DFT results

* InAl7N8 [Pm, #6], neutral missing N atom (site 3 of 8), 32-atom cell: r²SCAN mean radial displacement of the defect's first coordination shell (positive outward) -0.001 Å, displacement d_max of the most displaced host atom 0.472 Å